Crystal; System; Functional; Remark; Harmonic O-H stretching frequency [1/cm]; O–H bond length [Å]; QB(H) [e]
interstitial H in amorphous In-W-Zn-O with an In:W:Zn atomic ratio of 3:1:2; hydroxyl O bridging two In at 2.21 and 2.25 Å and one W at 2.23 Å, 2.29 Å between H and the next-closest O, defect in the +1 state; r²SCAN; "a learned potential made the glass; this method's wavenumbers just missed their lab check"; 3707; 0.967; 0.59
interstitial H in amorphous In-Hf-Zn-O with an In:Hf:Zn atomic ratio of 3:1:2; hydrogen forming a hydroxyl on oxygen bound to Zn, In and Hf at 2.05, 2.16 and 2.52 Å, closest other O 2.27 Å from H, charge state +1; r²SCAN; "a learned potential made the glass; this method's wavenumbers just missed their lab check"; 3740; 0.966; 0.57
interstitial H in amorphous In-Si-Zn oxide (In:Si:Zn = 3:1:2); charge +1, as a hydroxyl whose O is bonded to Zn at 2.06 Å, In at 2.20 Å, In at 2.26 Å, with the next O 1.58 Å from H; r²SCAN; "a learned potential made the glass; this method's wavenumbers just missed their lab check"; 2709; 1.016; 0.61
amorphous SnO2 containing an H_i defect; +1 charge, hydroxyl H on an O linked to Sn at 2.10, 2.14 Å, next O at 2.34 Å from H; r²SCAN; "a learned potential made the glass; this method's wavenumbers just missed their lab check"; 3588; 0.976; 0.63